Calculated properties

Task: estimate the DFT-PBEsol result for Tl2YBiS4 (P2/m).
Answer: theoretical direct gap E_g,dir 1.155 eV